Computed values

crystal & case & theory & remark & result \\
\hline
Si(100)-(2×1):H with H–Si–Si–H dimers & surface Si atom (bonded to Si, and to 2 F and N of the adsorbate; 1.2 Å above the adsorbate-free surface's top heavy atom) beside reacted NF3 (split into FN (on Si) and 2 × F (on Si)), areal coverage of 0.85 per square nanometer & r2SCAN on r2SCAN+rVV10 geometries & other products may be lower & Bader charge on Si in the ground state 2.26 e; Bader charge of Si with the core hole (hole charge included) 2.08 e \\
TiN(111), with a full layer of O in the places of the next N, and H on one O in three & Si atom (in C7H18NSi, which has no bond to the surface; bonded to N and 3 C) of reacted trimethyl(pyrrolidino)silane (turned into C7H18NSi (with H from the slab, with no bond to the surface)), coverage 1.08 per nm² & r2SCAN on r2SCAN+rVV10 geometries & an idealized termination; other products may be lower & Bader charge on Si in the ground state 2.84 e \\
4H-SiC & Si$_\text{i}$ center, 4H structure, net charge +4 & DFT-r2SCAN & - & net Bader charge of one silicon atom located 0.0 Å from the centre of the defect 2.90 e; average net Bader charge of 4 carbon atoms at a distance of 1.8 Å from the defect centre -2.85 e; average net Bader charge of 6 silicon atoms at a distance of 2.4 Å from the defect centre 2.71 e; average net Bader charge of 5 carbon atoms at a distance of 3.6 Å from the defect centre -2.73 e \\
hafnon (HfSiO$_{4}$) & N$_\text{O}$ center, charge -1, atom: Si with 1 N at 1.64 Å and 3 O at 1.64 to 1.65 Å, 1.6 Å from the defect & DFT-r2SCAN & - & ground-state Bader charge of Si 3.14 e; Si Bader charge variation ΔQ with respect to the perfect lattice -0.05 e \\
clean (110)-oriented RuAl surface & Si atom (bonded to O and 3 C) of intact adsorbed SiMe3(OH), areal coverage of 1.00 per square nanometer & r2SCAN on r2SCAN+rVV10 geometries & the hole is probably overscreened in this small cell & Bader charge of Si with the core hole (hole charge included) 2.21 e; screening electrons gained by the adsorbate with the core hole (Bader count, which overstates charge transfer) 0.36 \\
bare NiSi(010), in the setting Pnma, whose b is the shortest axis & Si atom (bonded to 3 Cl and Si; one of 2 alike) of intact adsorbed Si2Cl6, coverage 0.89 per nm² & r2SCAN on r2SCAN+rVV10 geometries & the thin slab distorts; the surface is metastable, as it has a lower form; at best metastable, as a reacted form is lower & Bader charge on Si in the ground state 2.22 e; Bader charge of Si with the core hole (hole charge included) 1.19 e; screening electrons gained by the adsorbate with the core hole (Bader count, which overstates charge transfer) 0.76 \\
dried amorphous SiO2, with strained, exposed Si and 1.4 free OH per nm² & surface Si atom (bonded to 4 O, and to O of the adsorbate; 1.5 Å below the adsorbate-free surface's top heavy atom) beside intact adsorbed HCOOH, coverage 0.69 per nm² & r2SCAN on r2SCAN+rVV10 geometries & one small patch, and a learned potential made the glass; the surface is metastable, as it has a lower form; at best metastable, as a reacted form is lower & Bader charge on Si in the ground state 3.22 e; Bader charge of Si with the core hole (hole charge included) 3.34 e \\
clean CoSi$_{2}$(111) with the surface stacking sequence Si/Co/Si & surface Si atom (bonded to 3 Co and Si, and to N of the adsorbate; 0.1 Å above the adsorbate-free surface's top heavy atom) beside intact adsorbed HfCp(NMe2)3, areal coverage of 0.91 per square nanometer & r2SCAN on r2SCAN+rVV10 geometries & - & Bader charge on Si in the ground state 0.93 e; Bader charge of Si with the core hole (hole charge included) 0.06 e \\